Calculated properties

| Crystal | System | Theory | Remark | Result |
|---|---|---|---|---|
| surface reaction CH₂CH(CH)O(ads) + O(ads) → CHCH(CH)O(ads) + OH(ads) on Rh(100) | - | harmonic transition-state theory on rev-vdW-DF2 | this method missed its lab check on barriers | log10 of the forward rate constant in s⁻¹ (200 °C, per site at unit coverages) 1.9; log10 of the forward rate constant in s⁻¹ (300 °C, per site at unit coverages) 3.7; log10 of the forward rate constant in s⁻¹ (400 °C, per site at unit coverages) 5.1; log10 of the backward rate constant in s⁻¹ (300 °C, per site at unit coverages) 4.4 |
| the reaction MoO2(acac)2* → MoO2(CH3C(O)CHC(CH2)O)(acac)* + H* on Mo(111) | acac: acetylacetonate | harmonic transition-state theory on optB88-vdW//rev-vdW-DF2 | the same calculation in rev-vdW-DF2 missed its lab check on barriers | log10 of the forward rate constant in s⁻¹ (200 °C) 10.3; log10 of the forward rate constant in s⁻¹ (300 °C) 10.8; log10 of the forward rate constant in s⁻¹ (400 °C) 11.1; log10 of the backward rate constant in s⁻¹ (300 °C, per site at unit coverages) 1.0; log10 of the reaction probability per collision from the gas (300 °C) 0.0 |
| dissociation step *Ir(CH₂CHCH₂)(CO)₃ → *Ir(CO)₃ + *CH₂CHCH₂ on O/Ir(111) with 7.4 O atoms per nm² already on the surface | supercell area of 1.61 nm² | harmonic transition-state theory on r2SCAN+rVV10//rev-vdW-DF2 | the same calculation in rev-vdW-DF2 missed its lab check on clean surfaces' barriers; a ligand is bound by another atom than usual; an adsorbed state may be short-lived; the barrier may be far too high, as the path may not begin at the reactant's lowest pose; a lower path, on which other bonds change too, may exist; may be too fast, as any rise to the separated fragments isn't counted | log10 of the forward rate constant in s⁻¹ (200 °C) -3.2; log10 of the forward rate constant in s⁻¹ (300 °C) -0.5; log10 of the forward rate constant in s⁻¹ (400 °C) 1.4 |
| reaction Ru(Me-amd)2* + O* → Ru(CH3NC(CH3)NCH2)(Me-amd)* + OH* on Ru(10-15) | Me-amd: N,N'-dimethylacetamidinate | harmonic transition-state theory on rev-vdW-DF2 | this method missed its lab check on barriers; the barrier may be far too high, as the path may not begin at the reactant's lowest pose | log10 of the forward rate constant in s⁻¹ (200 °C, per site at unit coverages) -4.8; log10 of the forward rate constant in s⁻¹ (300 °C, per site at unit coverages) -1.8; log10 of the forward rate constant in s⁻¹ (400 °C, per site at unit coverages) 0.3; log10 of the backward rate constant in s⁻¹ (300 °C, per site at unit coverages) -0.5 |